Calculated properties

## the gas-phase oxidative addition Rh(CH2CHCH2)(CO) + CH3OH → RhH(CH2CHCH2)(CH3O)(CO)
ωB97X-D3(BJ) results
O-H distance (broken bond, in the product): 2.65 Å
O-H Mayer bond order (broken bond, in the product): 0.04
Rh-O distance (new bond in the product): 1.98 Å
Rh-O Mayer bond order (new bond in the product): 0.70
Rh-H distance (new bond in the product): 1.50 Å
Rh-H Mayer bond order (new bond in the product): 0.94